Computed values

Y3Ag8 (space group C2/m), (001) face, 10.9 Å thick layer by PBEsol => work function Φ 4.07 eV
Cu3AgGa4O8 (space group R-3m) by PBEsol => conduction-band effective mass 0.44 m_0
Mg2SiO4 (space group Cmc21), substitutional hydrogen impurity at the oxygen site (site 1 of 4), 1 out of 24 by r2SCAN+D3(BJ) => ΔE_sub 7.45 eV
YRh2PdGa4 (space group R-3m) by PET-MAD-S 1.6 (machine-learned potential) => wavenumber of the lowest-lying optical phonon at the Brillouin zone centre (negative if imaginary) 89.07 cm-1
Zr4N4At3I (space group Fmm2) by PET-MAD-S 1.6+D3(BJ) (machine-learned potential) => mean atomic volume 24.9 Å^3/atom
Cd3HgTe4 (space group Amm2), S substituting for Te (next to 4 Cd), 1 in 16 by LDA (remark: doubtful: it includes the strain energy of another functional's geometry) => ΔE_sub -0.40 eV
LaTiSi (space group P4/nmm) by WC => D(E) averaged from about 0.4 eV below to about 0.4 eV above EF 1.242 states/eV per atom
BaSrRhO3 (space group C2/m), N substituting for O (site 2 of 3), 1 in 18 by WC => D(E) averaged from about 0.4 eV below to about 0.4 eV above EF 0.541 states/eV per atom
Y3Cu4Si4 (space group C2/m), substitutional cobalt impurity at the copper site, 1 out of 12 by HSE06 => D(E) averaged from about 0.4 eV below to about 0.4 eV above EF 0.178 states/eV per atom, DOS spin polarization near EF 0.33 %
UCo (space group I213), (110) face, 13.2 Å thick layer by PBEsol => surface energy γ 2.27 J m-2
NbCo4Cu (space group F-43m), neutral cobalt antisite on the niobium site, 24-atom supercell by PBEsol => D(E) averaged from about 0.4 eV below to about 0.4 eV above EF 1.308 states/eV per atom, DOS spin polarization near EF -47.16 %, net spin magnetisation per cell 18.2 Bohr magnetons, largest on-site spin moment 1.944 Bohr magnetons
ordered Cs1.5K0.5AgSb (space group Pm), substitutional mercury impurity at the silver site, 1 out of 8 by DD-PBE0 => largest on-site spin moment 0.093 Bohr magnetons
ScAl2Si2 (space group P-3m1), (11-20) surface, 10.3 Å film by PET-OMAD-S (machine-learned potential) => surface energy γ 1.18 J m-2
BaZnBiSb (space group I4/mmm), (100) face, 11.3 Å thick layer by r2SCAN => work function Φ 3.81 eV
ordered Ta1.5Nb0.5WRu (space group Pmm2) by r2SCAN => D(E) averaged from about 0.4 eV below to about 0.4 eV above EF 0.488 states/eV per atom
Ca4Au5Si3 (space group Cm), Sb substituting for Si (site 3 of 3), 1 in 9 by OFR2 => D(E) averaged from about 0.4 eV below to about 0.4 eV above EF 0.330 states/eV per atom
Hf2PdCu2 (space group P4/mbm), (100) face, 6.8 Å thick layer by HSE06 => calculated bandgap energy 0.00 eV
CsVSSe2 (space group P-1), (100) face, 10.9 Å thick layer by r2SCAN => ionization energy 3.76 eV
α′-Ag3In (space group Pm-3m), Pt substituting for In, 1 in 8 by PBEsol+SOC (remark: doubtful) => ΔE_sub 0.23 eV
IrPdSi2 (space group P21/m), (001) face, 12.1 Å thick layer by r2SCAN => D(E) averaged from about 0.2 eV below to about 0.2 eV above EF 0.302 states/eV per atom
TaNi2 (space group Fmmm) by HISS => calculated bandgap energy 0.00 eV
chalcopyrite ZnSiP2, substitutional rhodium impurity at the silicon site, Rh doping level: 12.5% by HSE06 => calculated largest Eg near the Fermi energy 0.510 eV, calculated highest occupied to lowest unoccupied eigenvalue gap 0.000 eV, net spin magnetisation per cell 1 Bohr magnetons, largest on-site spin moment 0.418 Bohr magnetons [measured: undoped ZnSiP2 (chalcopyrite, I-42d): band gap 2.07 eV]
MgCu3Ga2 (space group P63/mmc), (10-10) surface, 10.8 Å film by PBEsol => work function Φ 4.60 eV
Mg2C3 (space group C2/m), (010) surface, 9.3 Å film by HSE03 => calculated smallest direct gap 2.450 eV